Calculated properties

transition-state theory on ωB97M-V//r²SCAN+rVV10 gives the reaction [C4H12NSi]* + Ru(dmbd)(CO)3 → [C4H12NSi]Ru(dmbd)(CO)2* + CO (Ru(dmbd)(CO)3 = tricarbonyl(2,3-dimethylbutadiene)ruthenium) at a full inhibitor layer of bis(dimethylamino)dimethylsilane (bound by SiMe2(NMe2)2 + H* → SiC4H12N* + C2H7N; 2.1 per nm²) on amorphous SiO₂ film surface with an areal OH density of 4.1/nm² (1.45 nm² slab cell, gas phase at 10 Pa) (remark: not checked against measurements; an unconfirmed saddle; one patch of a glass that a learned potential made; the slab has a lower form; with estimated vibrations) an Arrhenius activation energy of the reaction from the adsorbed state at 250 °C of 1.90 eV, a log k (base 10, k in s⁻¹) for the surface reaction from the adsorbed state at 250 °C of -7.3, a log10 of the backward rate constant (s⁻¹) at 250 °C of 4.5 and a log10 of the reactive sticking probability at 250 °C of -19.0.

transition-state theory on rev-vdW-DF2//r²SCAN+rVV10 predicts that the reaction Ru(tmm)(CO)3 → C7H5O3Ru* + H* (by C-H scission; Ru(tmm)(CO)3 = tricarbonyl(trimethylenemethane)ruthenium) at a full inhibitor layer of pyridine (bound by pyridine → C5H4N* + ½ H2; 4.6 per nm²), less one molecule per cell, on clean Mo(110) (1.54 nm² slab cell, gas phase at 10 Pa) (remark: not checked against measurements; the inhibitors move aside, over an unknown barrier; with estimated vibrations) has an Arrhenius activation energy of the reaction from the adsorbed state at 250 °C of 0.86 eV, a log k (base 10, k in s⁻¹) for the surface reaction from the adsorbed state at 250 °C of 2.3, a log10 of the backward rate constant (s⁻¹) at 250 °C of 2.2 and a log10 of the reactive sticking probability at 250 °C of -12.0.